CH3OH* → CH3O* + H* on ethylbenzene-precovered Mo(110) (1.7 molecules/nm²) (1.75 nm² cell, PhEt: ethylbenzene) was studied in rev-vdW-DF2 (remark: this method missed its lab check on clean surfaces' barriers; the search may have missed a lower arrangement of the layer), where its E_a from the adsorbed reactant equals 0.15 eV and its activation energy of the reverse reaction from the separately adsorbed products equals 1.73 eV. CH3CH2I(ads) → C2H5(ads) + I(ads) on the Ru(0001) surface was studied in rev-vdW-DF2 (remark: this method missed its lab check; further bonds break past the saddle), where its E_a from the adsorbed reactant equals 0.10 eV and its energy of the activated complex relative to the reactant in the gas phase equals -1.33 eV.